Calculated properties

## reaction TiBr4* + Si* → TiBr3* + SiBr* on Si-terminated C49-TiSi2(021) (axes a < c < b)
harmonic transition-state theory on rev-vdW-DF2 results
remark: this method missed its lab check on barriers; the surface itself rearranges; the path may rise further; only an estimate, as no saddle converged
log₁₀(k_−1/s⁻¹), reverse step, per site with θ = 1 for each reacting adsorbate, T = 300 °C: 0.2

## electron-attachment-induced cleavage of vapor-phase SbFCl into neutral SbF and the atomic chlorine anion
CCSD(T)//ωB97X-D3(BJ) results
remark: not checked against measurements
0 K thermochemical limit for the reaction: -0.27 eV

## amorphous In-Ga-Zn oxide (In:Ga:Zn = 2:2:1), O atom (bonded to 3 In and 1 Ga; 2.94 Å from the defect) at interstitial H (charge -1; as H on metal; nearest metals Ga at 1.6 Å, In at 1.9 Å, Ga at 2.7 Å, Zn at 3.1 Å and Ga at 3.2 Å)
r2SCAN results
remark: not checked against measurements; a learned potential made the glass; usually not the lowest form at this charge; without the cell's charged background, about 0.2 eV higher per unit of positive charge; with the core hole its sign may differ
ΔE_B(O 1s, initial state) with respect to the pristine-film O average: 0.45 eV
O 1s binding energy shift in the initial-state approximation, relative to the same atom without the defect: -0.08 eV

## α-Al2O3 in R-3c, C on Al's site next to Ge on Al's site, charge +2, C3 symmetry, atom: the defect's C, with 3 O as neighbours
r2SCAN results
on-site IFC along the stiffest principal axis (rest of the lattice fixed): 67.0 eV/Å²
self-force constant along the middle principal axis with the rest of the lattice frozen: 66.6 eV/Å²
lowest eigenvalue of the single-atom Hessian (all other atoms frozen): 23.6 eV/Å²

## gaseous Cr(PF3)2⁻, sextet, anion of: bis(trifluorophosphine)chromium
ωB97M-V//ωB97X-D3(BJ) results
remark: the quartet is spin-contaminated, so the true gap may differ much
quartet-state electronic energy with respect to the sextet state: 0.42 eV

## ionizing collision of an electron with a free BH2(OH2) molecule producing BH(OH2) + H⁺ + 2e
r2SCAN-D4//ωB97X-D3(BJ) results
remark: not checked against measurements; a structure keeps a stray imaginary mode; the neutral has a lower form
0 K thermochemical limit for the reaction: 17.66 eV

## polar Pca2₁ Hf0.5Zr0.5O2 containing Sm on 6.25% of cation sites together with compensating O-site vacancies on 1.56% of O sites, stress-free, one quasi-random Hf15Zr15Sm2O63 cell
r2SCAN results
remark: not checked against measurements
cell length a: 5.288 Å
lattice parameter b: 5.073 Å
unit-cell parameter c: 5.113 Å

## Si, F_i, in the lowest form on its migration path
r2SCAN results
remark: this method missed its lab check
Ω_rel for q = -1 with E_F at the valence-band maximum: 5.7 Å³
charge-state -1 relaxation volume, Fermi level pinned to the conduction band edge: 8.6 Å³

## TaN in P-6m2, free-standing 1.23 nm diameter [10-10] nanowire, 56 atoms per repeat, as Ta28N28, 300 K, current along the wire
r2SCAN results
remark: not checked against measurements; magnetic here, unlike the bulk, perhaps spuriously; very sensitive to the Fermi level; another spin state competes; the k-mesh may miscount a channel
conductance in the ballistic limit: 1.28 G₀
ballistic conductance per unit area: 0.0834 ×10¹⁵ S/m²
area-normalized ballistic conductance relative to bulk: 2.33
conductivity relative to bulk at the same constant relaxation time: 0.709
relative contribution of the majority spin channel to the total ballistic conductance: 75 %

## non-crystalline Si3N4 with 4.3 surface NH2 and 4.3 surface NH per square nanometer, reaction N-H* + MoCl5 → N-MoCl4* + HCl at a full inhibitor layer of benzoic acid (bound by PhCOOH + NH2* → C7H5O2* + NH3; 4.3 per nm²), 1.16 nm² cell, gas at 10 Pa
transition-state theory on rev-vdW-DF2//r2SCAN+rVV10 results
remark: not checked against measurements; a higher saddle may lie on the way; an unconfirmed saddle; its edge-sharing tetrahedra may be unusually reactive; one patch of a glass that a learned potential made; the by-product is still bonded; the slab has a lower form; with estimated vibrations
lg(k_rev/s⁻¹), T = 400 °C: 10.1

## the gas-phase protolysis Si(CH3)3(N(CH3)2) + HCOOH → Si(CH3)2(N(CH3)2)(OCHO) + CH4
transition-state theory with Eckart tunneling on ωB97M-V//ωB97X-D3(BJ) results
remark: this method missed its lab check on rates
log10 of the reaction efficiency k/k_coll at 100 °C in the high-pressure limit: -27.5
log10 of the reaction efficiency k/k_coll at 200 °C in the high-pressure limit: -23.1
log10 of the reaction efficiency k/k_coll at 300 °C in the high-pressure limit: -20.2
log10 of the reaction efficiency k/k_coll at 400 °C in the high-pressure limit: -18.1

## trisilylamine adsorbed on bare Rh(111), coverage 1.01 per nm², reacted: split into Si3NH3 (on Rh) and 6 × H (on Rh), 6 Si-H bonds opened
r2SCAN+rVV10 results
remark: this method missed its lab check
reaction energy for chemisorption from the gas, with reaction at the surface (negative = exothermic): -8.31 eV

## clean (111) surface of copper, RuO4 adsorbed on a full inhibitor layer of 2,2,6,6-tetramethyl-3,5-heptanedione (enol) (bound by Hthd → C11H19O2* + ½ H2; 1.3 per nm²), less one molecule per cell,, 1.48 nm² cell
rev-vdW-DF2//r2SCAN+rVV10 results
remark: not checked against measurements; a better pose may have been missed; the inhibitors move aside, over an unknown barrier
energy of molecular adsorption, with negative values meaning bound: -2.90 eV

## SiO2/Ge(001), Ge atom (bonded to 1 H at 1.53 Å, 1 O at 1.78 Å and 2 Ge at 2.44 to 2.45 Å; 0.7 Å into the Ge from the interface) in a stack
HSE06 results
remark: one small model of the interface
ground-state IAO charge of Ge: 0.61 e

## Si₂Ge≡Si• centre near the HfO2/SiO2/Si0.5Ge0.5(001) interface, Si0.5Ge0.5 pseudomorphically strained to Si, 0.5 Å into the Si0.5Ge0.5 from interface 1, the upper (001) face of Si0.5Ge0.5 against SiO2, total charge 0, reaction: Si• + H2 → Si-H + H
HSE06 results
remark: one path at one site in one model; the bonds that change differ from those named; the released atom ends up bonded, not free; this method missed its lab check
energy change from the isolated neutral dangling bond and gaseous H2 to the initial state: -0.20 eV
ΔE_TS vs. DB⁰ + H2(g): 1.23 eV
E_FS − E(DB⁰) − E(H2, gas): 0.01 eV
ΔE(∞), reactants and products each at infinite separation: 1.07 eV

## amorphous InGaZnO4 of low density (5.24 g/cm³), In atom (bonded to 5 O; 2.53 Å from the defect) at an O vacancy (charge 0; the missing O was bonded to 1 In, 1 Ga and 1 Zn; nearest metals Zn at 1.6 Å, Ga at 1.8 Å, In at 2.5 Å, Zn at 2.6 Å and In at 3.1 Å)
LAK on r2SCAN geometries results
remark: such values missed their lab check, which had only other elements; a learned potential made the glass
¹¹⁵In C_Q: -351 MHz

## isolated neutral Br–Sb diatomic system, lowest electronic state found, classical scattering by the repulsive part of the potential, by centre-of-mass energy
scalar-relativistic MP2 results
remark: not checked against measurements
transport cross section at 100 eV: 5.12 Å²
transport cross section at 300 eV: 3.19 Å²
transport cross section at 1000 eV: 1.78 Å²
transport cross section at 3000 eV: 0.925 Å²

## interstitial H near the HfO2/Si(001) interface, 0.6 Å into the Si from interface 1, the upper (001) face of Si against HfO2, bonded to 1 O at charge +1, bonded to 1 Hf + 1 Si at charge -1
r2SCAN results
remark: one site in one model; one charge is only metastable; its depth differs with its charge; the same calculation in HSE06 missed its lab check
thermodynamic transition level ε(+1/0) relative to the Si valence band maximum: 1.83 eV
thermodynamic transition level ε(+1/-1) relative to the Si valence band maximum: 1.04 eV

## Si–Si bond rupture in aqueous medium with HF as the etching species (silicon represented by the cluster Si(SiH3)2(OH)–SiH3), 3 further explicit waters, etchant at 1 mol/L, associative path
ωB97M-V/SMD//B3LYP-D4 results
remark: this method missed its lab check
ΔG‡ at 25 °C (maximum rise in G from the reactants or any prior minimum): 93.2 kJ mol⁻¹
log10 of the Eyring rate constant per bond (s⁻¹) at 25 °C and 1 M etchant: -3.5
base-10 logarithm of the second-order rate constant per bond in L/(mol·s) from the Eyring equation at 25 °C and infinite dilution: -3.5

## wurtzite Zn0.67Mg0.33O with uncompensated vacancies on 2.08% of the O sites, stress-free, one quasi-random Zn32Mg16O47 cell
r2SCAN results
remark: not checked against measurements
v_L along c at constant D: 6.69 km/s

## hydrogenated amorphous silicon nitride (SiN:H) with 20% H (modelled as Si44N62H26), one He atom, at one cell's lowest site, centred 2.25 Å from the nearest atom of the undisturbed glass, closest contact He to H 2.29 Å
PBE0-D3(BJ) on r2SCAN+rVV10 geometries results
remark: not checked against measurements; the glass is a bond-switching model
insertion energy (from the gas phase, negative when bound): 0.01 eV

## all-amorphous Al2O3-on-InGa3Zn2O8 stack, Al atom (bonded to 4 O at 1.81 to 2.23 Å; 1.6 Å from the defect's centre; 3.7 Å into the amorphous Al2O3 from the interface) at an O vacancy (charge 0; 5.2 Å into the amorphous Al2O3 from the interface) in a stack
PBEsol ΔSCF on HSE06 geometries results
remark: atoms' shifts narrowly missed their lab check; one small model of the interface; the frozen core made Al's shifts 12% off in test molecules
Al 2p BE shift (reference: mean peak position inside the amorphous Al2O3, defect absent): -0.67 eV
initial-state term of the Al 2p XPS chemical shift, measured from the mean peak position within the amorphous Al2O3 layer of the model without the defect: 0.10 eV
Al 2p CLS, screening part (ref. mean line inside defect-free a-Al2O3): -0.77 eV

## clean NiSi(010) slab (Miller indices referred to the Pnma cell with b shortest), surface Ni atom (bonded to 5 Si, and to Ga of the adsorbate; 0.1 Å below the adsorbate-free surface's top heavy atom) beside intact adsorbed GaMe3, coverage 0.89 per nm²
r2SCAN+rVV10 results
remark: the thin slab distorts; the surface is metastable, as it has a lower form; at best metastable, as a reacted form is lower
minimum Ni–Si bond length: 2.29 Å
distance from Ni to its farthest bonded Si neighbor: 2.66 Å
Ni–Ga bond length to the adsorbate: 2.53 Å

## gas-phase dissociation Co(CO)2(NO)(NCMe) → Co(CO)(NO)(NCMe) + CO, NCMe: acetonitrile
ωB97M-V//ωB97X-D3(BJ) results
remark: not checked against measurements; spin-contaminated
bond strength (BDE, 0 K): 1.03 eV

## N2 adsorbed on Ir(111)
RPBE//rev-vdW-DF2 results
remark: the same calculation in rev-vdW-DF2 missed its lab check
energy of adsorption (negative = exothermic): -0.18 eV
E_f (vs. NH3(g), H2(g)): 1.43 eV

## Al7BN8 in Cm, monoclinic, Ge_B, an ordered alloy, with the pure elements as reservoirs
r2SCAN with HSE06 band edges results
remark: not checked against measurements
energy of defect formation with the Fermi level at the gap centre: 0.24 eV
most stable charge state with the Fermi level at midgap: 1 e

## monoclinic ZrO2, space group P21/c, doped with bismuth (12.5% of cation sites) and containing 3.12% compensating oxygen vacancies, stress-free, one quasi-random Zr28Bi4O62 cell
r2SCAN+rVV10 results
remark: not checked against measurements; the monoclinic phase is strongly distorted
VRH bulk modulus: 158 GPa
shear modulus (Voigt–Reuss–Hill average): 76 GPa

## aqueous cleavage of the Si-As bond of Si(OH)3-AsH2 (a cluster model of arsenic-doped silicon) by HF2⁻, 3 further explicit waters, etchant at 1 mol/L, associative path
ωB97M-V/SMD//B3LYP-D4 results
remark: this method missed its lab check
complexation free energy at 25 °C (reactant complex minus separated reactants): 7.6 kJ mol⁻¹
Gibbs free energy change at 25 °C from the separated reactants to transition state 1 (Si-F bond-forming step): 58.2 kJ mol⁻¹
Gibbs energy change from the separated reactants to the first intermediate (adduct) at 25 °C: 33.3 kJ mol⁻¹
Gibbs energy of the 2nd intermediate with respect to the infinitely separated reactants at 25 °C (bond ruptured, new group attached to the centre): 15.1 kJ mol⁻¹
ΔG(separated reactants → product complex) at 25 °C: -84.0 kJ mol⁻¹

## amorphous InGaZnO_x (In/Ga/Zn molar ratio 2/1/1), Zn atom (bonded to 4 O; to 5 O without the defect; 2.57 Å from the defect) at an O vacancy holding one H (charge -1; as H on metal; the missing O was bonded to 1 Ga and 2 Zn; nearest metals Zn at 1.6 Å, Ga at 1.6 Å, Zn at 2.2 Å, Zn at 2.6 Å and In at 3.3 Å)
r2SCAN results
remark: such values missed their lab check; a learned potential made the glass; the structure isn't a minimum in HSE06; it may ionize in a larger cell; metals trap two of the electrons, and in HSE06 such forms are almost never as stable as charge +1
C_Q(⁶⁷Zn): -20.4 MHz
EFG tensor asymmetry: 0.51

## graphite(0001), one impact of a neutral 5 eV Ar atom, incident at 45° from the normal, on a line that passes 1.26 Å from C at the top and 0.43 Å from C at the top, slab at 0 K
r2SCAN molecular dynamics results
remark: the total energy wasn't well conserved; one trajectory, not a mean
kinetic energy of the retained atoms at the end of the 229 fs run: 1.45 eV
rise in the system's potential energy when the run ends at 229 fs: 0.46 eV
energy transferred to the surrounding solid, modelled by damping, over the full 229 fs trajectory: 0.52 eV

## P impurity at the bcc Mo Σ9 (114)[1-10] symmetric tilt GB, substituting for Mo, 1.19 solute atoms per nm²
LAK + Landauer transport results
remark: the same calculation in r2SCAN missed its lab check on pure metals' clean boundaries; may not be converged
impurity-induced excess boundary resistance (resistance × area): -0.064 fΩ m²
areal resistance: 0.894 fΩ m²
mean electron reflectance: 51.5 %
area-normalized Landauer conductance: 0.5754 ×10¹⁵ S/m²

## gaseous bis(acetylacetonato)zinc (Zn(acac)2), C atom (bonded to H and 2 C; one of 2 alike), isolated molecule
PBEsol ΔSCF on r2SCAN+rVV10 geometries results
remark: its lab check passed, but lacked some of these elements
C 1s CEBE (vs. vacuum, calibrated to one measured line): 289.74 eV
C 1s binding energy shift relative to C bonded to 4 H in gas-phase CH4: -1.10 eV